DFT results

compound; system; method; remark; defect level (0/-1) above EV of silicon [eV]
nitrogen vacancy near the Si2N2O/Si(001) interface; 1.4 Å into the amorphous Si2N2O from interface 1, at a site bonded to 3 Si; TASK; "one site in one model; a metastable level in HSE06; includes a wider rearrangement of the stack; the same calculation in HSE06 missed its lab check"; 0.66